Computed values

1. interstitial C at the Σ3 (111)[1-10] symmetric tilt grain boundary in bcc W, one C atom per 0.17 nm² of boundary, pulled along its normal at 0 K with the lateral lattice held, 30-site bicrystal 4.5 Å across at its narrowest with boundaries 14 Å apart, strain counted from the clean bicrystal's length: r²SCAN distance between the C-W neighbours that the load stretches most (at 0% strain) 2.14 Å, largest inscribed sphere radius at 0% strain, with atoms treated as points 1.9 angstrom